Calculated properties

BeCoNiSi (space group P4/nmm, #129) by r²SCAN -> bulk elastic modulus 222 GPa
B$_{2}$Co$_{2}$Zn (space group Cmmm, #65) by r²SCAN -> bulk elastic modulus 170 GPa
full-Heusler GaNbRu$_{2}$ by r²SCAN -> bulk elastic modulus 252 GPa
Sr4AcAsSe4 (space group P21/m) by r2SCAN+rVV10 -> bulk elastic modulus 50 GPa
BiCu$_{4}$Na$_{2}$O$_{8}$ (space group I4/mmm, #139) by r²SCAN -> bulk elastic modulus 104 GPa
Ca$_{3}$CdSSe$_{3}$ (space group Pm$\bar{3}$m, #221) by r²SCAN -> bulk elastic modulus 58 GPa
C$_{4}$Pt$_{2}$Ti$_{3}$W$_{2}$ (space group R$\bar{3}$m, #166) by r²SCAN -> bulk elastic modulus 274 GPa
Cu$_{3}$O$_{4}$Pb (space group Pm$\bar{3}$n, #223) by r2SCAN+U -> bulk elastic modulus 144 GPa
MnPV (space group P$\bar{6}$2m, #189) by r2SCAN+rVV10 -> bulk elastic modulus 170 GPa
HfLu$_{2}$MgO$_{6}$ (space group R$\bar{3}$, #148) by r²SCAN -> bulk elastic modulus 168 GPa
IO$_{2}$Sn$_{2}$ (space group I4/mmm, #139) by r2SCAN+rVV10 -> bulk elastic modulus 59 GPa
AgMoS$_{4}$Ta (space group Pmma, #51) by r2SCAN+rVV10 -> bulk elastic modulus 50 GPa